Simulation summary

Q: What does DFT (PBEsol) give for Ir2PtMn (Pmmm)?
A: The formation energy is -0.06 eV per atom.

Task: estimate the PET-OMat-S (machine-learned potential) result for SmPtGe (Cmcm, #63).
Answer: formation energy -1.05 eV per atom